r2SCAN meta-GGA gives the Hf-Ru-Ga compound Hf6RuGa2 in P-62m an unscreened plasma frequency of 3.67 eV, a square root of the mean-square Fermi velocity of 3.27 ×10⁵ m/s, a resistivity–mean free path product (ρλ) of 13.3 ×10⁻¹⁶ Ω m², a lowest plasma frequency ω_p of 2.59 eV, a plasma frequency along the direction where it is highest of 5.20 eV and a product of bulk resistivity and mean free path (ρ_0λ) along the optimal axis of 8.03 ×10⁻¹⁶ Ω m².
r2SCAN meta-GGA gives LiBa2AlSi2 (lithium barium aluminum silicide) in Ibam an unscreened plasma frequency of 0.99 eV, a square root of the mean-square Fermi velocity of 3.60 ×10⁵ m/s, a resistivity–mean free path product (ρλ) of 193 ×10⁻¹⁶ Ω m², a lowest plasma frequency ω_p of 0.57 eV, a plasma frequency along the direction where it is highest of 1.18 eV and a product of bulk resistivity and mean free path (ρ_0λ) along the optimal axis of 148 ×10⁻¹⁶ Ω m².
r2SCAN meta-GGA gives NiGaS2 in R3m an unscreened plasma frequency of 3.19 eV, a square root of the mean-square Fermi velocity of 4.12 ×10⁵ m/s, a resistivity–mean free path product (ρλ) of 20.2 ×10⁻¹⁶ Ω m², a lowest plasma frequency ω_p of 1.91 eV, a plasma frequency along the direction where it is highest of 3.67 eV and a product of bulk resistivity and mean free path (ρ_0λ) along the optimal axis of 15.3 ×10⁻¹⁶ Ω m².
r2SCAN meta-GGA gives the Yb-Pt-Ga compound YbPtGa in Pnma an unscreened plasma frequency of 3.38 eV, a square root of the mean-square Fermi velocity of 2.96 ×10⁵ m/s, a resistivity–mean free path product (ρλ) of 14.1 ×10⁻¹⁶ Ω m², a lowest plasma frequency ω_p of 2.50 eV, a plasma frequency along the direction where it is highest of 4.11 eV and a product of bulk resistivity and mean free path (ρ_0λ) along the optimal axis of 9.51 ×10⁻¹⁶ Ω m².
r2SCAN meta-GGA predicts that the Ir-Cu-Zn compound Ir2CuZn8 in Immm has an unscreened plasma frequency of 5.17 eV, a square root of the mean-square Fermi velocity of 6.59 ×10⁵ m/s, a resistivity–mean free path product (ρλ) of 12.8 ×10⁻¹⁶ Ω m², a lowest plasma frequency ω_p of 4.18 eV, a plasma frequency along the direction where it is highest of 6.16 eV and a product of bulk resistivity and mean free path (ρ_0λ) along the optimal axis of 9.59 ×10⁻¹⁶ Ω m².
r2SCAN meta-GGA gives La2Pt3ZnGe4 in P-4m2 an unscreened plasma frequency of 4.57 eV, a square root of the mean-square Fermi velocity of 6.46 ×10⁵ m/s, a resistivity–mean free path product (ρλ) of 16.3 ×10⁻¹⁶ Ω m², a lowest plasma frequency ω_p of 2.90 eV, a plasma frequency along the direction where it is highest of 5.21 eV and a product of bulk resistivity and mean free path (ρ_0λ) along the optimal axis of 12.9 ×10⁻¹⁶ Ω m².
r2SCAN meta-GGA gives LaMoB3 (lanthanum molybdenum boride) in P21/m an unscreened plasma frequency of 3.18 eV, a square root of the mean-square Fermi velocity of 3.70 ×10⁵ m/s, a resistivity–mean free path product (ρλ) of 19.5 ×10⁻¹⁶ Ω m², a lowest plasma frequency ω_p of 2.49 eV, a plasma frequency along the direction where it is highest of 3.56 eV and a product of bulk resistivity and mean free path (ρ_0λ) along the optimal axis of 16.4 ×10⁻¹⁶ Ω m².
r2SCAN meta-GGA predicts that Zr2Ti4N3S3 in C2/c has an unscreened plasma frequency of 3.71 eV, a square root of the mean-square Fermi velocity of 3.99 ×10⁵ m/s, a resistivity–mean free path product (ρλ) of 14.7 ×10⁻¹⁶ Ω m², a lowest plasma frequency ω_p of 2.78 eV, a plasma frequency along the direction where it is highest of 4.11 eV and a product of bulk resistivity and mean free path (ρ_0λ) along the optimal axis of 12.2 ×10⁻¹⁶ Ω m².